Task: estimate the WC result for In4GaP3As2 (Imm2) (remark: doubtful: the gap is so narrow that the bands may be inverted).
Answer: electron effective mass 0.02 m_e